ωB97M-V/C-PCM//B3LYP-D4 predicts that the aq. reaction forming SiF₄ plus Ga(OH)₃(H₂O) from HF plus SiF₃(OGa(OH)₂(H₂O)) (1 M in pure H2O, no dissociation, no explicit solvent waters) (remark: checked against only a few measurements) has a ΔG_rxn at 25 °C of 11.6 kJ/mol.

r2SCAN ΔSCF on r2SCAN+rVV10 geometries gives a C atom (bonded to H, 2 C and Hf; C-C 1.43 to 1.46 Å, C-Hf 2.38 Å) of intact adsorbed Hf(MeCp)2Me(OMe) on pristine ruthenium (0001) substrate (adsorbate coverage of 0.63 per nm²) (remark: not checked against measurements; partly dissociated, with a bond stretched by over 18%; at best metastable, as a reacted form is lower) a core-level C 1s binding-energy shift (relative to C bonded to H, 2 C and Hf in gaseous Hf(MeCp)2Me(OMe), a mean over 4 such atoms, after adding the adsorbate-free surface's work function) of -0.85 eV, an initial-state part of the C 1s shift (relative to C bonded to H, 2 C and Hf in gaseous Hf(MeCp)2Me(OMe), a mean over 4 such atoms, after adding the adsorbate-free surface's work function) of 1.05 eV and a final-state (screening) part of the C 1s shift (relative to C bonded to H, 2 C and Hf in gaseous Hf(MeCp)2Me(OMe), a mean over 4 such atoms, after adding the adsorbate-free surface's work function) of -1.90 eV.

r2SCAN ΔSCF on r2SCAN+rVV10 geometries predicts that a surface Pt atom (bonded to 9 Pt, and to Cl and Ta of the adsorbate; 0.2 Å above the adsorbate-free surface's top heavy atom) beside the adsorbed product of the step TaCl5 → TaCl4* + Cl* on pristine platinum (111) substrate (adsorbate coverage of 0.94 per nm²) (remark: its lab check passed, but had no case like this; the program warned about the relaxation's electronic state; the product may have lower forms) has a Pt 4f7/2 core-level binding energy relative to EF (calibrated against one experimental peak) of 71.14 eV, a Pt 4f7/2 relative binding energy (substrate line set to zero) of 0.07 eV, a ΔBE_initial(Pt 4f7/2) vs. substrate peak of -0.01 eV and a ΔBE_final(Pt 4f7/2) vs. substrate peak of 0.08 eV.

r2SCAN+rVV10 gives the etch reaction ZnCl2(s) + 2 H2O(g) → Zn(OH)2(g) + 2 HCl(g) of bulk crystalline ZnCl₂ (space group Pna21) an overall energy of reaction per atom etched of 3.55 eV.

HSE06 predicts that a Zr atom (bonded to 6 O at 2.08 to 2.45 Å and 1 F at 2.16 Å; bonded to the added F; 1.8 Å into the orthorhombic Hf0.5Zr0.5O2 from the interface) at an O vacancy with added F (charge -1; 0.7 Å into the orthorhombic Hf0.5Zr0.5O2 from the interface) in a stack of orthorhombic Hf₀.₅Zr₀.₅O₂(100) slab supported on non-crystalline SiO₂ (remark: one small model of the interface; the alloy is an ordered stand-in) has a net charge on Zr from ground-state IAO population analysis of 1.27 e.

transition-state theory on rev-vdW-DF2 with r2SCAN+rVV10's prefactor predicts that a single Ni adatom on graphene under 3% of biaxial tension (remark: the same calculation in r2SCAN+rVV10 missed its lab check on barriers) has a k_hop per path along the easiest direction (T = 25 °C) of 1.3e+08 s⁻¹, a k_hop per path along the easiest direction (T = 100 °C) of 1e+09 s⁻¹, a k_hop per path along the easiest direction (T = 250 °C) of 1.1e+10 s⁻¹ and a k_hop per path along the easiest direction (T = 400 °C) of 4.1e+10 s⁻¹.

r²SCAN gives copper at the coincidence-lattice interface between Mo(110) and the Si-terminated (111) face of cubic 3C-SiC (most stable solute position, Γ = 1/0.84 atoms/nm², 6:5 interface supercell, twisted by 19.5°, SiC lattice strained 2.3% and 0.2%) (remark: an idealized interface, with no sites tried inside the SiC) a smallest Cu-Mo spacing around the Cu solute of 2.50 Å, a smallest Cu-Si spacing around the Cu solute of 2.51 Å, a smallest Cu-C spacing around the Cu solute of 2.65 Å, a Q_Bader(Cu solute) of -0.18 e, a m_Hirshfeld of the Cu solute of 0.00 Bohr magnetons and a Cu solute Voronoi volume of 16.7 Å^3.

rev-vdW-DF2 gives Pd_W in W(110) (site depth 4.4 Å) a perpendicular height of palladium measured from the outermost atoms of the clean surface of -4.44 Å, a Pd displacement from the ideal lattice site of 0.02 Å, a d_min(Pd–W) of 2.76 Å, a Bader charge of the palladium atom of -0.72 e and a maximum host-atom displacement Δr_max of 0.04 Å.

HSE06-D3//r2SCAN+rVV10 gives Ta(NtBu)(NEt2)3 adsorbed on chlorinated monoclinic HfO2(-111), with 2.3 terminal Cl and 6.9 bridging Cl per nm² (molecularly adsorbed at 0.57 per nm²) (remark: not checked against measurements) a binding energy to the surface (negative if bound) of -1.22 eV.

LAK on r2SCAN geometries predicts that an O atom (bonded to 1 In and 3 Zn; 3.34 Å from the defect) at interstitial H (charge -1; as a hydroxyl; nearest metals Ga at 2.5 Å, Zn at 2.7 Å, Ga at 2.8 Å, Zn at 2.9 Å and In at 2.9 Å) in amorphous In-Ga-Zn-O (In:Ga:Zn = 1:3:6) (remark: such values missed their lab check; a learned potential made the glass; metals trap two of the electrons, and in HSE06 such forms are almost never as stable as charge +1; includes a lasting rearrangement of the glass) has an oxygen-17 quadrupolar coupling C_Q of -2.11 MHz.

HSE06-D3(BJ)//r2SCAN+rVV10 with a ωB97M-V cluster correction gives the etch step (*N)2(*NH)SiCl + HF(g) → (*N)(*NH)SiClF + *NH (HF breaking the Si-N back bond (to *N)) on β-Si3N4(0001) with 6.0 NH2 and 6.0 NH per nm² (1.50 nm² cell) (remark: not checked against measurements) a ΔE_ads prior to reaction (< 0 when bound) of -0.77 eV and a relative energy of the product (separated reactants = 0) of 0.24 eV.

harmonic transition-state theory on r2SCAN+rVV10//rev-vdW-DF2 gives CH₃CH₂I* dissociation to C₂H₅* and I* on Ir(111) with 1.9 preadsorbed methylcyclopentadienyl groups per nm² (periodic surface cell of 1.61 square nanometres) (remark: the same calculation in rev-vdW-DF2 missed its lab check on clean surfaces' barriers; any barrier to entering the layer is left out; further bonds break past the saddle) a log10 of the unblocked reaction probability per gas-surface encounter at 300 °C (no blocking by the layer) of 0.0.

DD-RSH-CAM gives Li replacing Zr in tetragonal zirconium silicate (ZrSiO₄) (space group No. 141) a (3-/-) CTL above the VBM of 2.74 eV and a (3-/-) CTL below the CBM of 5.26 eV.

r²SCAN predicts that Ca-doped InAs (F-43m, 2.8×10²⁰ cm⁻³, 1.56% of In sites substituted) (uncharged dopants in a regular array, lattice held at its r2SCAN+rVV10 size and shape before doping, -43m symmetry at the dopant) (remark: not checked against measurements) has an average first-shell distance around calcium of 2.779 Å, a displacement of the Ca atom from its ideal lattice site of 0.00 Å and a mean nearest-neighbour distance at the substitution site in the pristine host of 2.634 Å.

LC-ωPBE-D3(BJ)/SMD//B3LYP-D4 gives the aqueous cleavage of the Si-N bond of Si(NH2)2(OH)-NHSiH3 (a cluster model of silicon nitride) by HF2⁻ (1 further explicit water, etchant at 1 mol/L, an alternative to the lowest path found, associative path) (remark: this method missed its lab check; with so few waters the barrier may be far off; ωB97M-V's Si-N barriers are far below those from measured etch rates) a Gibbs free energy barrier at 25 °C (largest rise from the reactants or any preceding minimum) of 69.9 kJ/mol.

binary-encounter-Bethe (BEB) theory on G0W0 levels//ωB97X-D3(BJ) predicts that gaseous WHEt5 (name: pentaethylhydridotungsten) (remark: not checked against measurements) has an electron-impact TICS at 10 eV of 0.647 Å², an electron-impact TICS at 12 eV of 2.37 Å², an electron-impact TICS at 15 eV of 7.04 Å², an electron-impact TICS at 20 eV of 16.3 Å², an electron-impact TICS at 30 eV of 28.9 Å² and an electron-impact TICS at 50 eV of 38.1 Å².

binary-encounter-Bethe (BEB) theory on G0W0 levels//ωB97X-D3(BJ) gives gaseous Ta(tBu)Cl4 (name: (tert-butyl)tetrachlorotantalum) (remark: not checked against measurements) an electron-impact TICS at 12 eV of 0.536 Å², an electron-impact TICS at 15 eV of 4.03 Å², an electron-impact TICS at 20 eV of 11.4 Å², an electron-impact TICS at 30 eV of 21.2 Å², an electron-impact TICS at 50 eV of 28.7 Å² and an electron-impact TICS at 70 eV of 29.9 Å².

RPBE ΔSCF on r2SCAN+rVV10 geometries predicts that a C atom (in CH3; bonded to 3 H, and to 2 Mo of the surface) of reacted Hf(MeCp)2Me(OMe) (split into C13H17HfO (on Mo and O) and CH3 (on Mo)) on Mo(110), with half a layer of O in threefold hollows (2×1) (coverage 0.55 per nm²) (remark: its lab check passed, but had no case like this; other products may be lower) has a C 1s core-level binding energy relative to EF (calibrated against one experimental peak) of 283.56 eV.

LAK on r2SCAN geometries gives InSb (F-43m) with Sn on 1.56% of the In sites (2.3×10²⁰ cm⁻³) (periodic array of neutral dopants, at the undoped r2SCAN+rVV10 lattice, no spin-orbit coupling) (remark: not checked against measurements) a free electrons per dopant of 1.

HSE06 ΔSCF predicts that an O atom (bonded to 1 Zn at 1.94 Å, 1 Ga at 1.99 Å and 1 In at 2.19 Å; 3.1 Å from the defect's centre; 2.7 Å into the amorphous In3GaZn2O8 from the interface) at an O vacancy with added N (charge -1; 0.1 Å into the amorphous In3GaZn2O8 from the interface) in a stack of amorphous Al2O3 on amorphous In3GaZn2O8 (remark: atoms' shifts narrowly missed their lab check; one small model of the interface) has an O 1s core-electron binding energy shift (ΔCEBE), zeroed at the interior average of the amorphous In₃GaZn₂O₈ film without the defect of -0.23 eV.

r2SCAN ΔSCF on r2SCAN+rVV10 geometries predicts that an N atom (in C4H12N2Zr; bonded to 2 C and Zr; accepting an H bond from O) of the adsorbed product of the step O-H* + O-Zr(NMe2)3* → (O)2Zr(NMe2)2* + HNMe2 (earlier: Zr(NMe2)4 binds at O-H and loses NMe2 as HNMe2) on hydroxyl-covered monoclinic ZrO₂(1̄11) with a bridging OH density of 4.5 × 10¹⁴ cm⁻² (adsorbate coverage of 0.75 per nm²) (remark: not checked against measurements; the product may have lower forms) has a change in N 1s binding energy from that of N bonded to 2 C and Zr in tetrakis(dimethylamino)zirconium vapour of -0.53 eV, an initial-state contribution to the N 1s core-level shift relative to N bonded to 2 C and Zr in gas-phase Zr(NMe2)4 of 0.48 eV and a ΔEFS(N 1s) relative to N bonded to 2 C and Zr in gaseous Zr(NMe2)4 of -1.01 eV.

G0W0@ωB97X-D3(BJ)//ωB97X-D3(BJ) predicts that gaseous SeCl(NHMe) (name: chloro(methylamido)selenium) has a vertical ionization energy from occupied level 1 (counted from the HOMO, degenerate levels as one) of 9.0 eV, a vertical ionization energy from occupied level 2 (counted from the HOMO, degenerate levels as one) of 10.2 eV, a vertical ionization energy from occupied level 3 (counted from the HOMO, degenerate levels as one) of 11.4 eV, a vertical ionization energy from occupied level 4 (counted from the HOMO, degenerate levels as one) of 12.1 eV, a vertical ionization energy from occupied level 5 (counted from the HOMO, degenerate levels as one) of 12.9 eV and a vertical ionization energy from occupied level 6 (counted from the HOMO, degenerate levels as one) of 14.1 eV.

rev-vdW-DF2 predicts that SiHCl₂ adsorbed on the Si-terminated NiSi₂(111) surface pre-covered by 15.6 Ni nm⁻² (periodic surface cell of 1.15 square nanometres) (remark: this method missed its lab check on clean surfaces) has a formation energy E_f with respect to gaseous HCl, SiH₄ and H₂ of -3.35 eV and a weakening of adsorption relative to the clean surface (positive if weaker) of -0.93 eV.

ωB97M-V//ωB97X-D3(BJ) predicts that the gas-phase dissociation VH(NHMe)3⁻ → VH(NHMe)2⁻ + NHMe (remark: not checked against measurements; unsure, as CCSD(T) disagrees) has a dissociation energy at 0 K of 3.30 eV.